With r2SCAN on HSE06 geometries, we obtain for Pd on Ti's site in rutile TiO2 (P42/mnm) (charge +1, spin 1/2, about C1 symmetry, nucleus: Ti with 6 O at 1.89 to 2.04 Å, 4.57 Å from the atom with the most spin) (remark: not checked against measurements; a lower, rearranged state exists) a quadrupole coupling constant eQV_zz/h for titanium-47 of -15.9 MHz.